In4NP2Sb in P-4m2, [001], [100] shear strain component = +4.5%
functional: PBEsol
computed bandgap energy: 0.0 eV

SnGe7S2Se6 in Pm
functional: PBE0@PBE
computed bandgap energy: 1.6 eV

Ge2SiN4 in P21/m, +3% (001) biaxial strain
functional: PBE+D3(BJ)
computed bandgap energy: 2.6 eV

CoPd in R-3m
functional: LDA (VWN)
computed bandgap energy: 0.0 eV
experimental value: Pd0.5Co0.5 (alloy): band gap 0 eV (metallic, no gap)